orthorhombic Hf$_2$ZrCN$_2$ (#44), (010) surface, 9.1 Å thin film by SevenNet-0 (machine-learned potential) -> surface formation energy 1.31 J/m2
trigonal ZrTi$_2$N$_3$ (#164), (10-10) surface, 8.0 Å thin film by PBEsol -> surface formation energy 2.92 J/m2
orthorhombic ZrTiNbN$_3$ (#44), (010) surface, 4.4 Å thin film by SevenNet-0 (machine-learned potential) -> surface formation energy 1.15 J/m2
Ni2GeSi (P21), (001) surface, 9.1 Å film by PBE (remark: doubtful: it includes the strain energy of another functional's geometry) -> surface formation energy 0.54 J/m2
tetragonal CuO (#131), (101) surface, 5.1 Å thin film by PW91 -> surface formation energy 0.71 J/m2
CuP2 (P21/c), (001) surface, 3.5 Å film by PBE+D3(BJ) (remark: doubtful: it includes the strain energy of another functional's geometry) -> surface formation energy 1.19 J/m2
hexagonal CoPd (#187), (11-20) surface, 8.0 Å thin film by PBEsol -> surface formation energy 2.10 J/m2
rhombohedral Al$_5$P$_2$As$_3$ (#160), (11-20) surface, 8.0 Å thin film by SevenNet-0 (machine-learned potential) -> surface formation energy 0.66 J/m2
rhombohedral B$_4$N$_2$AsP (#160), (11-20) surface, 4.5 Å thin film by BLYP (remark: doubtful: it includes the strain energy of another functional's geometry) -> surface formation energy 0.14 J/m2
monoclinic Sc$_3$In$_2$N$_5$ (#12), (110) surface, 9.1 Å thin film by PBEsol -> surface formation energy 2.27 J/m2
orthorhombic ZrTiSi$_2$ (#31), (010) surface, 13.4 Å thin film by PET-OMAD-S (machine-learned potential) -> surface formation energy 2.45 J/m2
Zr$_2$CSn MAX phase (#194), (11-20) surface, 6.7 Å thin film by PBE (remark: doubtful: it includes the strain energy of another functional's geometry) -> surface formation energy 1.93 J/m2